Q: What does r2SCAN+rVV10 give for AlB2N3 [Fmm2, orthorhombic]?
A: The wavenumber of the lowest-lying optical phonon at the Brillouin zone centre (negative if imaginary) is 54.43 cm-1.

Q: What does PBEsol give for NbLaO4 [P-4m2, tetragonal]?
A: The wavenumber of the lowest-lying optical phonon at the Brillouin zone centre (negative if imaginary) is -229.5 cm-1.

Task: estimate the PET-OMAD-S+D3(BJ) (machine-learned potential) result for Ga3InTeSe3 [P3m1, trigonal].
Answer: wavenumber of the lowest-lying optical phonon at the Brillouin zone centre (negative if imaginary) 22.63 cm-1

Task: estimate the MACE-MPA-0 (machine-learned potential) result for NbBiSr2O6 [P4/mmm, tetragonal].
Answer: wavenumber of the lowest-lying optical phonon at the Brillouin zone centre (negative if imaginary) -175.0 cm-1

Q: What does PBEsol give for marcasite-type RuTe2 [Pnnm]?
A: The wavenumber of the lowest-lying optical phonon at the Brillouin zone centre (negative if imaginary) is 101.5 cm-1.

Q: What does RPBE give for Pb2SSe [R-3m] (+1.5% shear strain between [1-100] and [0001])?
A: The wavenumber of the lowest-lying optical phonon at the Brillouin zone centre (negative if imaginary) is 30.80 cm-1.

Q: What does SevenNet-l3i5 (machine-learned potential) give for Ti2NbHfO8 [Cm, monoclinic]?
A: The wavenumber of the lowest-lying optical phonon at the Brillouin zone centre (negative if imaginary) is 84.89 cm-1.

Q: What does PET-OMat-S+D3(BJ) (machine-learned potential) give for MoWS2Se2 [P-6m2, hexagonal] (+2% uniaxial strain parallel to [1-100])?
A: The wavenumber of the lowest-lying optical phonon at the Brillouin zone centre (negative if imaginary) is 23.47 cm-1.